When LiTl3Te2 [Ibam] is calculated with r2SCAN+rVV10, the electric field gradient Vzz at Li is 0.048 ×10²¹ V/m², the electric field gradient asymmetry η at the lithium nucleus is 0.24, the Li NQCC (absolute value) is 0.047 MHz, the maximum lithium nuclear quadrupole resonance (NQR) frequency is 0.024 MHz, the electric field gradient Vzz at Te is 5.81 ×10²¹ V/m² and the electric field gradient asymmetry η at the tellurium nucleus is 0.63.

When Sr2CuSi3 [Fmmm] is calculated with r2SCAN, the R(450 nm) is 43 %, the R(550 nm) is 38 %, the R(633 nm) is 37 % and the R(650 nm) is 37 %.

We ran r2SCAN on Hf3Zr3MnBi2 [P-62m] and found that its electric field gradient Vzz at Bi is 3.33 ×10²¹ V/m², its electric field gradient asymmetry η at the bismuth nucleus is 0.16, its Bi NQCC (absolute value) is 34.0 MHz and its maximum bismuth nuclear quadrupole resonance (NQR) frequency is 5.66 MHz.

When CsTl2CuBr5 [I4/mcm] is calculated with r2SCAN+rVV10, the nearest-neighbour bond length d(Cu–Br) is 2.39 Å, the nearest-neighbour bond length d(Tl–Br) is 3.20 Å and the nearest-neighbour bond length d(Cs–Br) is 3.70 Å.